Simulation summary

When an In atom (bonded to 6 O; 2.53 Å from the defect) at interstitial H (charge +1; as a hydroxyl; nearest metals In at 2.5 Å, In at 2.7 Å, In at 2.7 Å, Zn at 2.7 Å and Ga at 2.7 Å) in amorphous InGaZnO4 quenched at 3 K/ps is calculated with r²SCAN (remark: such values missed their lab check, which had only other elements; a learned potential made the glass), the quadrupole coupling C_Q of ¹¹⁵In is 207 MHz and the field-gradient asymmetry η is 0.11.
When an N atom (bonded to 3 C; one of 2 alike) of intact adsorbed 1,3-dimethylimidazol-2-ylidene on dried amorphous SiO2, with strained, exposed Si and 1.4 free OH per nm² (coverage 0.69 per nm²) is calculated with r2SCAN+rVV10 (remark: one small patch, and a learned potential made the glass; the surface is metastable, as it has a lower form), the shortest bond length N-C is 1.35 Å, the longest bond length N-C is 1.46 Å and the height above the adsorbate-free surface's top heavy atom is 1.0 Å.